Calculated properties

PET-OMat-S (machine-learned potential) predicts that Ga2 Lu3 Mn3 Si1 in P6̄ has an elastic constant C44 of 72.73 GPa.
DFT-r2SCAN gives a sheet of WMoSSe3 (remark: doubtful: it includes the strain energy of another functional's geometry) an energy of formation of -0.73 eV/atom.
PW91 gives C1 N3 Ti3 W1 in P3m1 a calculated band gap of 0.00 eV.
DFT (LDA) gives Ga1 In1 O3 in R3c (remark: doubtful: it includes the strain energy of another functional's geometry) an energy of formation of -2.01 eV/atom.
HSE06@PBE gives Al1 As1 In2 P2 in Imm2 (uniaxial strain ε = -2% along [010]) a calculated band gap of 1.77 eV.
PBE+U gives Ba2 Mn2 O7 Sr2 in P2₁/c a calculated gap between filled and empty bands at the mesh's k-points, which can be wider than the band gap (0 if under 0.1 eV) of 2.16 eV.
DFT-PBEsol predicts that tetragonal Ruddlesden-Popper Sr₃Hf₂O₇ in I4/mmm (uniaxial strain ε = -2% along [110]) has a lattice constant a of 4.063 Å, a lattice constant c of 20.85 Å, a density of 7.065 g/cm³, a mean distance to the nearest neighbour of 2.168 Å, a shortest distance from Hf to its first shell of neighbours of 2.032 Å and a longest distance from Hf to its first shell of neighbours of 2.075 Å.
HSE06@PBE gives W2S3Se in P3m1 (at 1.5 GPa) a calculated band gap of 1.31 eV.
Stillinger-Weber (force field) gives ordered Hg₀.₅Zn₀.₅Se in P3m1 (uniaxial strain ε = -2% along [0001]) (remark: without LO-TO splitting) a top optical phonon of 320 cm-1.
rev-vdW-DF2 predicts that Al1 B3 N4 in Pmm2 (pressurized to 3 GPa) has a lattice constant a of 2.621 Å, a lattice constant b of 5.900 Å, a lattice constant c of 9.367 Å, a density of 2.647 g/cm³, a mean distance to the nearest neighbour of 1.478 Å and a shortest distance from B to its first shell of neighbours of 1.414 Å.
DFT-r2SCAN predicts that an atomically thin sheet of Bi3 S6 Sb1 (remark: doubtful) has an ionization energy of 6.34 eV.
DFT-r2SCAN gives Pt6GaPb in P4/mmm (+0.5% biaxial strain in the (100) plane) a volume of 16.2 Å³/atom.